Calculations on Lu(Y) (next to 3 As and 3 Te) in Y₈As₃Te₄Se (R3̄m) (1 in every 16 substituted) with r2SCAN yield an electronic density of states near the Fermi level (within about 0.4 eV) of 0.378 states/eV per atom.
With r2SCAN, we obtain for a neutral Sn-on-Te antisite in SrSnSeTe (Pmm2) (32-atom cell) (remark: doubtful: the moment doesn't fit the electron count, so bands are partly filled on this k-mesh) a calculated energy gap between occupied and unoccupied states of 0.000 eV.